| compound | space group | system | functional | remark | result |
|---|---|---|---|---|---|
| MnFeSi2 | P4/mmm, #123 | ruthenium substitutional on iron, 1 of 8 replaced | r²SCAN | - | substitutional energy -0.49 eV |
| Ca2HfPt7P3 | I-4m2, #119 | neutral calcium on the platinum site (site 3 of 4), 26 atoms per supercell, pure elements as reference | r²SCAN | - | defect formation enthalpy ΔH_f 1.74 eV |
| Mg2Zn3Se5(100) | I-4m2, #119 | 6.1-Å-thick slab | r2SCAN+D3(BJ)-ATM | doubtful: it includes the strain energy of another functional's geometry | surface energy per unit area 0.59 J/m² |
| BaPbOsO6 | P312 | neutral Xe interstitial, 27-atom cell, from the pure elements | GGA-PBEsol | - | defect formation enthalpy ΔH_f 1.71 eV |